G0W0@r2SCAN gives rhombohedral BiFeO3 a smallest direct QP gap between same-spin bands from single-shot GW on r2SCAN of 2.91 eV, an energy separation between spin-up and spin-down conduction band edges from one-shot GW on r2SCAN of 0.00 eV, a G₀W₀(r²SCAN) bandgap of 2.85 eV and a spin splitting ΔE_VBM (G₀W₀/r²SCAN) of 0.00 eV.